Simulation summary

Task: estimate the r2SCAN result for the crystalline Os3Ta/a-HfSiO4 interface (remark: a learned potential made the glass; this method failed its lab check).
Answer: effective metal work function 4.778 eV

Task: estimate the r²SCAN+rVV10 result for Al(111) on HfO2(101) (tetragonal zirconia structure) (remark: this method failed its lab check).
Answer: separation work 1.01 J/m2, adhesion work (no more than twice the surface energy of the metal) 1.01 J/m2 and contact angle θ 91 deg

Q: What does r²SCAN+rVV10 give for As (0001) deposited on GaAs (110)?
A: The shortest nearest-neighbour distance across the interface is 3.23 angstrom and the interface dipole potential is 0.10 eV.

Q: What does r²SCAN+rVV10 give for Au(111) on Sn-ended SrSnO3(010) (orthorhombic perovskite structure) (remark: this method failed a lab check: a work of adhesion's change between two substrates)?
A: The separation work is 1.12 J/m2, the adhesion work (no more than twice the surface energy of the metal) is 1.12 J/m2 and the contact angle θ is 95 deg.

Q: What does r²SCAN with HSE06 band edges give for TiNi2Ga on Ga2AsSb(001) (remark: this method failed its lab check)?
A: The n-type barrier height is 0.05 eV and the p-type barrier height is 0.36 eV.

Q: What does dielectric-dependent PBE0 give for an a-Ga0.6Hf0.4O1.7/Si stack (remark: a learned potential made the glass; this method failed its lab check)?
A: The calculated insulator band gap is 5.329 eV.

Task: estimate the r²SCAN+rVV10 with HSE06 band edges result for AgInS2 (101)/hexagonal Si3N4 (11-20).
Answer: barrier height for holes going from AgInS2 to Si3N4 2.12 eV and barrier height for electrons going from Si3N4 to AgInS2 -2.21 eV

Q: What does r²SCAN+rVV10 with HSE06 band edges give for a film of ErAs (100) on AlTaO4 (010) (remark: this method failed a lab check: a barrier's change between two metals on one substrate; 4f levels left out)?
A: The n-type barrier height is 0.79 eV and the p-type barrier height is 4.20 eV.

Q: What does r²SCAN+rVV10 with HSE06 band edges give for Zn(0001) on CaF2(110) (fluorite structure)?
A: The n-type barrier height is 4.02 eV.

Q: What does r²SCAN+rVV10 give for monolayer WSe2 in contact with In (101)?
A: The unrelaxed work of separation W_sep is 0.396 J/m2, the out-of-plane spacing between the 2D layer and the electrode is 3.363 angstrom, the work function Φ of the contact is 3.916 eV and the vacuum level shift on adding the 2D layer is 0.066 eV.

Q: What does r²SCAN with HSE06 band edges give for Rh deposited on GaAs (110) (remark: this method failed a lab check: a barrier's change between two contacts on one III–V crystal; this method failed a lab check: a barrier's change between two nitrides or other such compounds on Si or Ge)?
A: The n-type barrier height is 0.80 eV and the p-type barrier height is 0.43 eV.
Experimentally, Rh on GaAs has a Schottky barrier for electrons of 0.9 eV (single crystal, (100) face, n-type, air-exposed surface, interface reacted (As-enriched)).

Task: estimate the r²SCAN+rVV10 result for Xe (111) deposited on hexagonal BN (0001).
Answer: ideal work of separation (W_sep) 0.19 J/m2, shortest nearest-neighbour distance across the interface 3.95 angstrom and interface dipole potential 0.06 eV